Q: What does DFT (r2SCAN) give for CoNi2Cu2 in I4/mmm, tetragonal?
A: The ρ is 9.24 g/cm³, the E_hull (compound itself excluded from the hull) is 25 meV atom⁻¹, the cohesion energy is 4.35 eV/atom and the N(EF) is 0.61 per eV per atom.

Task: estimate the DFT (r2SCAN) result for the (001) surface of MgRhAu in P4/nmm.
Answer: surface energy γ 0.67 J m⁻²